Computed values

compound  symmetry  system  method  remark  electron affinity χ [eV]
Ga4NbO8(10-1) slab  #12  O-terminated, with Ga, O and Ga beneath, from the bulk band edges  HSE06  -  3.4
LaSeCl(001) slab  #62  Cl-terminated, with La beneath, from the bulk band edges  HSE06  -  3.6
BaNbF7(001) slab  #11  F-terminated, with F beneath, from the bulk band edges  r2SCAN  -  4.4
C11H10Cl2CuIN2S2  P-1  (010) surface, ending in HCl over H, from the bulk band edges  HSE06  -  2.8
ZnGaON(110) slab  #29  GaN-terminated, with ZnO beneath, from the bulk band edges  HSE06  -  4.0
Ba6Te2Se3S(100) slab  #12  Ba2TeSe-terminated, with Ba2SeS beneath, from the bulk band edges  HSE06  -  2.5
Ba2Sb2O2Se3(31-1) slab  #12  O-terminated, with Se beneath, from the bulk band edges  r²SCAN+rVV10  -  2.8
Ba4Mn3O10(001) slab  #64  terminated by a half-occupied layer of O, with BaMnO2, Ba, 2 O, Mn, 2 O, Ba, BaMnO2, 2 O and Mn beneath, from the bulk band edges  r²SCAN+U  -  3.3
In6TeO12  R-3  (10-11) surface, ending in InO2 over In, from the bulk band edges  HSE06  -  5.2
MgBeSi2P4(101) slab  #82  terminated by a half-occupied layer of Mg, with P and Be beneath, from the bulk band edges  r2SCAN  -  3.7
Mg3CdSe4(210) slab  #215  terminated by a half-occupied layer of Mg, with 2 Se beneath, from the bulk band edges  HSE06  -  3.7
KCrV2O7(210) slab  #13  O-terminated, with O and O beneath, from the bulk band edges  r²SCAN+U  -  5.1
SnP2O6 (tin(II) metaphosphate)  #14  (100) slab, Sn-terminated, with O beneath, from the bulk band edges  r²SCAN+rVV10  -  2.0
Cu2GaAlS4(101) slab  #82  S-terminated, with Al, S and Ga beneath, from the bulk band edges  HSE06  -  3.6
As2TeSe2  C2/m  (001) surface, ending in As over Se and Te, from the bulk band edges  HSE06  -  4.1
SrVN2(110) slab  #14  terminated by a half-occupied layer of V2N4, with SrV beneath, from the bulk band edges  r2SCAN  -  2.8
Zn2GaPN4(110) slab  #82  terminated by a half-occupied layer of ZnGa, with N beneath, from the bulk band edges  r2SCAN  -  3.2
Ba4HfO6(10-11) slab  #167  Ba-terminated, with O beneath, from the bulk band edges  r2SCAN  -  0.5
monoclinic barium magnesium disilicate(001) slab  -  O-terminated, with Ba and SiO beneath, from the bulk band edges  r2SCAN  -  1.1
CdGa4Sb4Se(01-120) slab  #160  CdGa4Sb4-terminated, with Se beneath, from the bulk band edges  r²SCAN+rVV10  -  4.3
huntite-type YAB(01-12) slab  -  O-terminated, with YBO (out of YAlB2O2) and O beneath, from the bulk band edges  HSE06  -  1.0
DyAl3Cl12(10-10) slab  #151  terminated by 2 Cl, with 2 Al, 4 Cl, 2 Cl, Dy (out of DyCl2) and 4 Cl beneath, from the bulk band edges  r²SCAN+rVV10  4f levels left out  4.2
HgCdSeS(11-20) slab  #160  HgCdSeS-terminated, with HgCdSeS beneath, from the bulk band edges  HSE06  -  5.2
huanghoite-(Ce) (BaCe(CO3)2F)  -  (0001) slab, terminated by a half-occupied layer of Ba, with F beneath, from the bulk band edges  r²SCAN+U  -  0.4
Sr2SnO4 (strontium orthostannate)  #138  (110) slab, Sr2SnO4-terminated, with O beneath, from the bulk band edges  HSE06  -  1.1
LaInWO6  P-31c  (10-10) surface, ending in In (out of InW) over 2 O, 2 O, W (out of InW) and 2 O, from the bulk band edges  r2SCAN  -  2.9
Ba2MnTaO6(110) slab  #139  Ba2O2-terminated, with MnTaO4 beneath, from the bulk band edges  r²SCAN+U  -  1.6
InPS4(001) slab  #82  terminated by a half-occupied layer of In, with 2 S beneath, from the bulk band edges  HSE06  -  3.8
CsTmSiS4(011) slab  #19  terminated by S (out of 3 S), with a half-occupied layer of Tm, S, Si, 2 S (out of 3 S) and Cs beneath, from the bulk band edges  r²SCAN+rVV10  4f levels left out  2.7
Ag2F5(1-10) slab  #2  F-terminated, with F and Ag2F2 beneath, from the bulk band edges  r2SCAN  -  7.7
GeVTe6(201) slab  #12  terminated by a half-occupied layer of Te, with Te, Te, a half-occupied layer of Te and V beneath, from the bulk band edges  HSE06  -  4.4
tetragonal double perovskite Sr2CdWO6  I4/m  (001) surface, ending in CdWO4 over O, from the bulk band edges  HSE06  -  1.9